Simulation summary

crystal  space group  method  volume per atom [Å^3/atom]
tetragonal PbAu2S2  I4_1/amd, No. 141  optB86b-vdW  24